formula  symmetry  case  functional  result
Y3C2  R-3m  on the lattice of Y3O2  r2SCAN meta-GGA  mean nearest-neighbour distance 2.361 Å; ⟨d⟩ from the C site to its 6 NNs 2.425 Å
Sr₄Ca₂SnGeSe₈  C2/m  shear strain of +1.2% between the [001] and [010] directions  r2SCAN meta-GGA  mean nearest-neighbour distance 2.999 Å; shortest bond length from Sn to its first coordination sphere 3.011 Å; longest Sn bond length in the first coordination shell 3.047 Å
SnPbSeTe  P4/nmm  under biaxial strain of +1.5% in the (001) plane, other dimensions fixed  rev-vdW-DF2  mean nearest-neighbour distance 3.054 Å; shortest bond length from Pb to its first coordination sphere 3.128 Å; longest Pb bond length in the first coordination shell 3.198 Å
InGaO3  P61  -3% uniaxial strain along [0001], other dimensions held  HSE06 hybrid DFT  mean nearest-neighbour distance 1.875 Å; shortest bond length from O to its first coordination sphere 1.817 Å; longest O bond length in the first coordination shell 1.882 Å